Simulation summary

| Crystal | Symmetry | Case | Theory | Result |
|---|---|---|---|---|
| GeSiC | Imm2 | -1.5% uniaxial strain along [100] | DFT-r2SCAN | lowest optical phonon at the zone centre (negative if imaginary) 132.5 cm⁻¹ |
| Ag2CdHfSe2Te2 | Fmm2 | - | DFT-PBEsol | lowest optical phonon at the zone centre (negative if imaginary) 23.05 cm⁻¹ |
| RbYS<sub>2</sub> | R-3m | at 2 GPa | DFT-PBEsol | lowest optical phonon at the zone centre (negative if imaginary) 86.19 cm⁻¹; mean lattice thermal conductivity at 300 K 5.391 W/(m K); lattice thermal conductivity across the c axis at 300 K 5.934 W/(m K); lattice thermal conductivity along the c axis at 300 K 4.307 W/(m K); mean lattice thermal conductivity at 300 K with a single isotope of each element 5.457 W/(m K) |
| fluorite-type LuH<sub>2</sub> | - | sheared by +4.5% between the [001] and [110] axes | DFT-PBEsol | lowest optical phonon at the zone centre (negative if imaginary) 955.5 cm⁻¹; electron-phonon coupling constant λ 0.267; electrons' mean free path at 300 K 11.81 nm |
| Co2FeAl | Fm-3m | -3% biaxial strain in the (001) plane | DFT-r2SCAN | lowest optical phonon at the zone centre (negative if imaginary) 251.5 cm⁻¹ |
| VAl<sub>2</sub>F<sub>4</sub> | I4/mmm | - | MACE-MPA-0 (machine-learned potential) | lowest optical phonon at the zone centre (negative if imaginary) 73.76 cm⁻¹ |
| Hf<sub>2</sub>CTe | R-3m | - | DFT-PBEsol | lowest optical phonon at the zone centre (negative if imaginary) 111.4 cm⁻¹; resistivity from phonons at 300 K (in the basal plane) 21.96 μΩ cm; resistivity from phonons at 300 K (along c) 86.18 μΩ cm; electron-phonon coupling constant λ 0.266; electrons' mean free path at 300 K 8.663 nm |
| MgSc<sub>2</sub>Pd<sub>3</sub> | P4/mmm | under uniaxial strain of +3.6% in the [110] direction | PET-OMat-S (machine-learned potential) | lowest optical phonon at the zone centre (negative if imaginary) 72.65 cm⁻¹ |
| Ru<sub>2</sub>CoAl<sub>4</sub> | R-3m | under uniaxial strain of +1% in the [11-20] direction | PET-OMat-S (machine-learned potential) | lowest optical phonon at the zone centre (negative if imaginary) 92.30 cm⁻¹ |
| Mn<sub>2</sub>PtGe | P4/mmm | under uniaxial strain of -3.6% in the [100] direction | DFT-HSE06 | lowest optical phonon at the zone centre (negative if imaginary) 85.90 cm⁻¹ |
| Hg<sub>2</sub>Zn<sub>3</sub>S<sub>2</sub>Te<sub>3</sub> | Imm2 | uniaxial [100] strain of +2%, laterally clamped | DFT-PBEsol | lowest optical phonon at the zone centre (negative if imaginary) 13.48 cm⁻¹ |
| NaLiGeF<sub>6</sub> | P312 | - | PET-MAD-S 1.6 (machine-learned potential) | lowest optical phonon at the zone centre (negative if imaginary) 131.8 cm⁻¹ |
| Ga<sub>2</sub>AlBSb<sub>4</sub> | R3m | - | PET-MAD-S 1.6 (machine-learned potential) | lowest optical phonon at the zone centre (negative if imaginary) 42.99 cm⁻¹ |
| BiSeBr | P2<sub>1</sub>/m | - | rVV10 | lowest optical phonon at the zone centre (negative if imaginary) 37.30 cm⁻¹ |
| TaNO | I41md | - | PET-MAD-S 1.6+D3(BJ) (machine-learned potential) | lowest optical phonon at the zone centre (negative if imaginary) 88.72 cm⁻¹ |
| Pt<sub>3</sub>Pb | Pm-3m | in the unit cell of Pt<sub>3</sub>Al | DFT-HSE06 | lowest optical phonon at the zone centre (negative if imaginary) 129.2 cm⁻¹ |